Calculated properties

crystal	system	functional	remark	result
HCl adsorbed on dried amorphous SiO2, with strained, exposed Si and 1.4 free OH per nm²	coverage 0.69 per nm², intact	rev-vdW-DF2//r2SCAN+rVV10	the same calculation in r2SCAN+rVV10 missed its lab check; one small patch, and a learned potential made the glass; the surface is metastable, as it has a lower form	adsorbate binding energy E_b (more negative = stronger binding) -0.44 eV
gas-phase reaction Al(nBu)Cl2 → AlHCl2 + C4H8	C4H8: 1-butene	ωB97M-V//PBE0-D3(BJ)	this method missed its lab check	enthalpy of activation at 298 K (one step) 138.8 kJ/mol; single-step Gibbs free energy barrier at 298 K and 1 bar 141 kJ/mol; single-step Gibbs free energy barrier at 500 K and 1 bar 142 kJ/mol; single-step Gibbs free energy barrier at 700 K and 1 bar 142 kJ/mol